1. Ca₂AlF₈ (No. 12), (100) slab, film thickness 4.4 Å: mBEEF calculated bandgap 0.0 eV
2. Ca₂TaNb₃Ru₆ (No. 107): DFT (PBEsol) calculated bandgap 0.0 eV
3. Ga₅Al₂As₇ (No. 44), neutral Ga monovacancy (VGa) (site 1 of 3), vs. pure elements, 28 atoms/cell: DFT (PBEsol) (remark: doubtful) formation energy E_f 3.3 eV
4. Mg3Cd5Si4 (P-43m): SCAN (remark: doubtful) refractive index at 589 nm 5.336, refractive index at 193 nm 0.507